With ωB97M-V//r²SCAN+rVV10, we obtain for H2 adsorbed on amorphous Si3N4 with 4.3 NH2 and 4.3 NH per nm², carrying the product of N-H* + MoO2(acac)2 → N-MoO2(acac)* + Hacac (2.33 nm² cell) (remark: not checked against measurements; one patch of a glass that a learned potential made; the precursor's own reaction is doubtful; the reference surface relaxed to a lower form; the slab has a lower form) a molecular adsorption energy (negative if bound) of -0.07 eV.
With ωB97M-V//r²SCAN+rVV10, we obtain for ZrCl4 adsorbed on a full inhibitor layer of (dimethylamino)trimethylsilane (bound by SiMe3(NMe2) + H* → SiC3H9* + C2H7N; 2.5 per nm²) on a-HfO2 slab with 6.7 surface OH per nm² (1.19 nm² cell) (remark: not checked against measurements; one patch of a glass that a learned potential made) a molecular adsorption energy (negative if bound) of -1.55 eV.
Calculations on H2 adsorbed on AlN(0001), with NH2 on three in four of the top Al atoms and NH3 on the rest, carrying the product of RuCpEt(CO)2 → Ru(C5H5)Et(CO)* + CO (1.00 nm² cell) with rev-vdW-DF2//r²SCAN+rVV10 (remark: not checked against measurements; the polar slab has an unscreened field; the precursor's own reaction is doubtful) yield a molecular adsorption energy (negative if bound) of -0.10 eV.
With optB88-vdW//r²SCAN+rVV10, we obtain for bis(N,N'-diisopropylacetamidinato)manganese adsorbed on clean TiN(100) (1.78 nm² cell) (remark: not checked against measurements) a molecular adsorption energy (negative if bound) of -2.56 eV.
Calculations on MoO2Cl2 adsorbed on a full inhibitor layer of octylphosphonic acid (bound by OctPO3H2 → PC8H18O3* + ½ H2; 5.9 per nm²) on bare molybdenum(110) (1.54 nm² cell) with rev-vdW-DF2//r²SCAN+rVV10 (remark: not checked against measurements) yield a molecular adsorption energy (negative if bound) of -0.52 eV.
Calculations on MoOCl4 adsorbed on H–Si(110) (every top-layer Si singly H-terminated) (1.25 nm² cell) with rev-vdW-DF2//r²SCAN+rVV10 (remark: not checked against measurements; an electron probably moves on adsorption) yield a molecular adsorption energy (negative if bound) of -0.62 eV.
With rev-vdW-DF2//r²SCAN+rVV10, we obtain for methoxo(methyl)bis(methylcyclopentadienyl)hafnium adsorbed on OH/4H-SiC(0001) (one OH on every first-layer Si) (0.98 nm² cell) (remark: not checked against measurements; on the hexagonally stacked one of this polytype's two terraces) a molecular adsorption energy (negative if bound) of -0.70 eV.
Calculations on triisobutylaluminium adsorbed on a full inhibitor layer of (dimethylamino)trimethylsilane (bound by SiMe3(NMe2) → SiC5H14N* + ½ H2; 2.0 per nm²) on bare tungsten(110) (1.48 nm² cell) with r²SCAN+rVV10 (remark: not checked against measurements) yield a molecular adsorption energy (negative if bound) of -0.84 eV.
Calculations on triisobutylaluminium adsorbed on a full inhibitor layer of (dimethylamino)trimethylsilane (bound by SiMe3(NMe2) + H* → SiC3H9* + C2H7N; 0.7 per nm²) on methylated amorphous SiO2 with 2.8 Si-CH3/nm² and 1.4 OH/nm² (model of SiOCH) (1.45 nm² cell) with ωB97M-V//r²SCAN+rVV10 (remark: not checked against measurements; one patch of a glass that a learned potential made; the slab may have a lower form) yield a molecular adsorption energy (negative if bound) of -0.97 eV.
With rev-vdW-DF2//r²SCAN+rVV10, we obtain for TiBr4 adsorbed on a full inhibitor layer of butanethiol (bound by BuSH → C4H9S* + ½ H2; 6.1 per nm²), less one molecule per cell, on bare copper(111) (1.48 nm² cell) (remark: not checked against measurements) a molecular adsorption energy (negative if bound) of -0.71 eV.
Calculations on H2 adsorbed on a full inhibitor layer of acetylacetone (enol) (bound by Hacac + OH* → C5H7O2* + H2O; 2.5 per nm²) on disordered RuO2 on Ru(0001) with an OH density of 3.8 nm⁻² (ruthenium native-oxide model) (1.57 nm² cell) with RPBE//r²SCAN+rVV10 (remark: r2SCAN+rVV10 missed its lab check on layers' densities and losses; its electronic state is in doubt; one patch of a glass that a learned potential made) yield a molecular adsorption energy (negative if bound) of 0.08 eV.
Calculations on bis(acetylacetonato)dicarbonylruthenium adsorbed on m-ZrO2(-111) hydroxylated with 4.5 bridging OH nm⁻² (1.33 nm² cell) with optB88-vdW//r²SCAN+rVV10 (remark: not checked against measurements; crowded by its periodic images; includes a rearrangement of the surface; the adsorbed molecule has a nearly broken bond) yield a molecular adsorption energy (negative if bound) of -2.10 eV.
Calculations on bis(acetylacetonato)dioxomolybdenum adsorbed on a full inhibitor layer of acetylacetone (enol) (bound by Hacac + OH* → C5H7O2* + H2O; 3.6 per nm²), less one molecule per cell, on a-Al2O3 slab with 7.2 surface OH per nm² (1.11 nm² cell) with ωB97M-V//r²SCAN+rVV10 (remark: not checked against measurements; crowded by its periodic images; one patch of a glass that a learned potential made; the slab has a lower form) yield a molecular adsorption energy (negative if bound) of -1.22 eV.
With optB88-vdW//r²SCAN+rVV10, we obtain for bis(ethylcyclopentadienyl)ruthenium adsorbed on a full inhibitor layer of hexanethiol (bound by HexSH → C6H13S* + ½ H2; 5.7 per nm²), less one molecule per cell, on bare ruthenium(0001) (1.57 nm² cell) (remark: not checked against measurements) a molecular adsorption energy (negative if bound) of -0.86 eV.
With optB88-vdW//r²SCAN+rVV10, we obtain for H2 adsorbed on Cu2O(100) with 5.6 bridging OH per nm² (a model of copper's native oxide), carrying the product of O-H* + WF6 → O-WF5* + HF (1.43 nm² cell) (remark: not checked against measurements) a molecular adsorption energy (negative if bound) of -0.10 eV.
Calculations on MoO2Cl2 adsorbed on a full inhibitor layer of aniline (bound by aniline → C6H6N* + H*; 2.7 per nm²), less one molecule per cell, on clean NiSi(010) (Pnma setting, b the shortest axis) (1.13 nm² cell) with rev-vdW-DF2//r²SCAN+rVV10 (remark: not checked against measurements; the slab has a lower form) yield a molecular adsorption energy (negative if bound) of -2.33 eV.
Calculations on tetrakis(dimethylamido)hafnium adsorbed on a full inhibitor layer of butanethiol (bound by BuSH → C4H9S* + ½ H2; 7.0 per nm²) on bare rhodium(111) (0.99 nm² cell) with optB88-vdW//r²SCAN+rVV10 (remark: not checked against measurements; its electronic state is in doubt; r2SCAN+rVV10's magnetism here may be an artefact) yield a molecular adsorption energy (negative if bound) of -0.74 eV.
With r²SCAN+rVV10, we obtain for tetrakis(dimethylamido)hafnium adsorbed on a full inhibitor layer of 3-hexyne (bound by hexyne → C6H9* + ½ H2; 3.2 per nm²), less one molecule per cell, on bare TaN(100), cubic phase, distorted (1.54 nm² cell) (remark: not checked against measurements; its electronic state is in doubt; the ideal slab's distortion is peculiar to this cell) a molecular adsorption energy (negative if bound) of -1.11 eV.